DFT results

Calculations on BaEuI₄ (#15) with r²SCAN+rVV10 shifted to the HSE06 gap yield a long-wavelength limit of the optical refractive index n_∞ of 1.85, an optical permittivity ε_opt of 3.42, a n(589 nm) of 1.89, a birefringence in the long-wavelength limit of 0.018, a birefringence value (Δn) at λ = 589 nm of 0.022 and an Abbe number V_d of 28.

Calculations on TiRu₆Ga₅ (#65) with r²SCAN yield an avg. Im ε_inter for λ from 800 to 2500 nm of 22.